According to r²SCAN+rVV10, the antipolar Pbca phase of ZrO2 with Tm substituted on 6.25% of the cation sites and 1.56% of the O sites vacant for charge compensation (zero stress, one Zr30Tm2O63 special quasirandom structure (SQS)) has a mean Bader charge of Tm of 2.20 e, a mean Bader charge of Zr of 2.69 e and a mean Bader charge of O of -1.35 e.